According to r2SCAN+rVV10, the reaction SiH2I2 → SiHI2* + H* on bare Cu(111) surface (0.88 nm² periodic slab model) has a Si–H separation at the saddle point for the bond that breaks of 1.86 Å and a lower bound on the saddle-point imaginary frequency of 423 1/cm. According to r2SCAN+rVV10, the etch step (*Si)GeH2F → *SiH + GeHF(g) (GeHF leaving) on H-terminated Si(111) with one H per top-layer Si atom (in-plane supercell area: 1.15 nm2) (remark: other bonds change too; the saddle covers only a later part of the step) has an interatomic Si-H distance in the activated complex (bond made by the reaction) of 1.81 Å, a germanium-hydrogen distance in the transition-state geometry, for the bond that breaks of 1.69 Å, a germanium-silicon distance in the transition-state geometry, for the bond that breaks of 2.74 Å and a lower bound on the imaginary frequency of the first-order saddle point of 28 1/cm.